First-principles data

Compound  Symmetry  System  Method  Smallest direct quasiparticle gap from G0W0 on top of HSE06, including SOC [eV]  Smallest vertical gap relative to the band gap E_g, both from HSE06-based G₀W₀ with spin-orbit effects included [eV]
In5Ga3N8  P-4  start: HSE06  G₀W₀@HSE06 (with r2SCAN's spin-orbit coupling added)  1.52  0.00
AgMg3PdP3O12  C2/c, #15  start: HSE06  G₀W₀@HSE06 (with r2SCAN's spin-orbit coupling added)  4.63  0.01
Mo7Bi8Se14S12  P3, #143  start: HSE06  G₀W₀@HSE06 (with r2SCAN's spin-orbit coupling added)  0.38  0.00